First-principles data

Q: What does r2SCAN+SOC give for cubic Rb2NaHgF6 [Fm-3m] (remark: doubtful: the cells may differ in a second way, such as a distortion that only some of them made, so their differences needn't come from the stated change)?
A: The density of states within about 0.4 eV of the Fermi level is 0.508 states/eV per atom.

Task: estimate the DFT-HSE06 result for tetragonal TaNbSn [I4mm].
Answer: density of states within about 0.4 eV of the Fermi level 0.345 states/eV per atom

Task: estimate the optB88-vdW result for a substitutional Si impurity at the S site (Si(S)) in 1T-NbS2 (5.56% Si substitution).
Answer: density of states within about 0.4 eV of the Fermi level 0.523 states/eV per atom

Q: What does DFT-PBEsol give for a substitutional Sb impurity at the Hf site (Sb(Hf)) (15-fold site) in hexagonal Hf5Si3 [P63/mcm] (1 in every 20 substituted)?
A: The density of states within about 0.4 eV of the Fermi level is 0.557 states/eV per atom.

Q: What does BLYP give for a substitutional In impurity at the Zn site (In(Zn)) in tetragonal YRu2Zn2C [P4/mmm] (25% In substitution)?
A: The density of states within about 0.4 eV of the Fermi level is 0.415 states/eV per atom.

Q: What does MS2 give for a substitutional S impurity at the B site (S(B)) in tetragonal Mn2B [I4/mcm] (1 in every 8 substituted)?
A: The density of states within about 0.4 eV of the Fermi level is 1.026 states/eV per atom.

Q: What does r2SCAN+rVV10 give for a substitutional Ti impurity at the vanadium site (Ti(V)) in trigonal VTe2 [P-3m1] (1 in every 9 substituted)?
A: The density of states within about 0.4 eV of the Fermi level is 0.605 states/eV per atom, the spin polarisation near the Fermi level is 62.82 %, the net spin moment of the cell is 11.1 μB and the largest spin moment on one atom is 1.704 μB.

Task: estimate the revTPSS result for a substitutional Si impurity at the Al site (Si(Al)) (next to 11 Al and 1 Ni) in tetragonal NiAl8 [I4/mmm] (1 in every 24 substituted).
Answer: density of states within about 0.4 eV of the Fermi level 0.393 states/eV per atom

Q: What does DFT-PBEsol give for a neutral Ba vacancy (V(Ba)) in hexagonal BaAg2Sn3 [P6/mmm] (36 atoms per supercell)?
A: The density of states within about 0.4 eV of the Fermi level is 0.369 states/eV per atom.

Task: estimate the DFT-PBEsol result for a substitutional Mo impurity at the Ti site (Mo(Ti)) in cubic Ti3Zn3N [Fd-3m] (1 in every 12 substituted).
Answer: density of states within about 0.4 eV of the Fermi level 0.646 states/eV per atom

Q: What does AM05 give for neutral H at an interstitial site (H(i)) in hexagonal LaCoNi [P-6m2] (24 atoms per supercell)?
A: The density of states within about 0.4 eV of the Fermi level is 1.207 states/eV per atom.

Task: estimate the DFT-r2SCAN result for a neutral Si vacancy (next to 2 Si and 8 W) in W9NiSi6 [C2] (32-atom cell).
Answer: density of states within about 0.4 eV of the Fermi level 0.456 states/eV per atom

Q: What does DFT-HSE06 give for rhombohedral Mg4Au2Zn [R-3m]?
A: The density of states within about 0.4 eV of the Fermi level is 0.245 states/eV per atom.

Task: estimate the DFT-HSE06 result for a substitutional Sc impurity at the Hf site (Sc(Hf)) in cubic HfIrCu4 [F-43m] (1 in every 4 substituted).
Answer: density of states within about 0.4 eV of the Fermi level 0.525 states/eV per atom

Q: What does DFT-HSE06 give for TiNbW2N4 [Amm2]?
A: The density of states within about 0.4 eV of the Fermi level is 0.222 states/eV per atom.

Q: What does DFT-PBEsol give for a substitutional Ga impurity at the Si site (Ga(Si)) (site 3 of 4) in orthorhombic Pt3Ni3Ge2Si4 [Pmm2] (1 in every 16 substituted)?
A: The density of states within about 0.4 eV of the Fermi level is 0.271 states/eV per atom.

Task: estimate the DFT-r2SCAN result for a neutral Ti vacancy (V(Ti)) (site 1 of 3) in rhombohedral Ti5Ru2C3 [R-3m] (40 atoms per supercell).
Answer: density of states within about 0.4 eV of the Fermi level 0.526 states/eV per atom

Task: estimate the r2SCAN+D3(BJ) result for trigonal Ti2C [R-3m].
Answer: density of states within about 0.4 eV of the Fermi level 0.640 states/eV per atom

Task: estimate the DFT-r2SCAN result for Ti5MnIr6 [P2/m] (remark: not the ground state).
Answer: density of states within about 0.4 eV of the Fermi level 0.626 states/eV per atom, spin polarisation near the Fermi level -12.03 % and largest spin moment on one atom 3.981 μB

Q: What does DFT-HSE06 give for a neutral Zr vacancy (V(Zr)) (14-fold site) in trigonal Zr6FeSi2 [P31m] (27 atoms per supercell)?
A: The density of states within about 0.4 eV of the Fermi level is 0.732 states/eV per atom.

Task: estimate the DFT-r2SCAN result for a substitutional Hg impurity at the Ga site (Hg(Ga)) in cubic TiCoPdGa [F-43m] (1 in every 8 substituted).
Answer: density of states within about 0.4 eV of the Fermi level 0.370 states/eV per atom, spin polarisation near the Fermi level 39.26 % and largest spin moment on one atom 1.583 μB

Q: What does rMS-RPBEl give for a substitutional Li impurity at the Si site (Li(Si)) in tetragonal HfNi2Si2 [I4/mmm] (25% Li substitution)?
A: The density of states within about 0.4 eV of the Fermi level is 0.630 states/eV per atom.

Task: estimate the WC result for a substitutional vanadium impurity at the Ta site in tetragonal TiTaSn4 [I4/mcm] (1 in every 4 substituted).
Answer: density of states within about 0.4 eV of the Fermi level 0.695 states/eV per atom

Q: What does DFT-r2SCAN give for a neutral Pt vacancy (V(Pt)) (next to 4 Ge) in monoclinic NbPtGe [P21/m] (36 atoms per supercell)?
A: The density of states within about 0.4 eV of the Fermi level is 0.538 states/eV per atom.

Q: What does HSEsol give for a substitutional Zr impurity at the Ti site (Zr(Ti)) in tetragonal TiNi2ZnAl4 [I4/mmm] (1 in every 4 substituted)?
A: The density of states within about 0.4 eV of the Fermi level is 0.317 states/eV per atom.

Q: What does DFT (LDA) give for monoclinic TaMo3Se6Te2 [Cm]?
A: The density of states within about 0.4 eV of the Fermi level is 0.387 states/eV per atom.

Task: estimate the DFT-PBEsol result for trigonal HfV8W3 [P3m1].
Answer: density of states within about 0.4 eV of the Fermi level 0.724 states/eV per atom

Q: What does MS0 give for neutral N at an interstitial site (N(i)) in rhombohedral HfZrAsP [R3m] (28 atoms per supercell)?
A: The density of states within about 0.4 eV of the Fermi level is 0.212 states/eV per atom.

Task: estimate the DFT-PBEsol result for a neutral Hf vacancy (V(Hf)) (site 1 of 2) in triclinic Hf2Ta5MoC6 [P1] (28 atoms per supercell).
Answer: density of states within about 0.4 eV of the Fermi level 0.369 states/eV per atom

Task: estimate the HISS result for a neutral Al vacancy (V(Al)) (14-fold site) in tetragonal ZrFe4Al8 [I4/mmm] (26 atoms per supercell).
Answer: density of states within about 0.4 eV of the Fermi level 0.300 states/eV per atom, spin polarisation near the Fermi level -19.30 %, net spin moment of the cell 18.17 μB and largest spin moment on one atom 2.703 μB

Q: What does HSE12s give for a substitutional Bi impurity at the Y site (Bi(Y)) (site 2 of 2) in monoclinic Y3SnTe2 [C2/m] (1 in every 15 substituted)?
A: The density of states within about 0.4 eV of the Fermi level is 0.297 states/eV per atom.

Q: What does DFT (LDA) give for a substitutional P impurity at the C site (P(C)) (site 2 of 2) in monoclinic Ti8C3N4 [C2/m] (1 in every 6 substituted)?
A: The density of states within about 0.4 eV of the Fermi level is 0.387 states/eV per atom.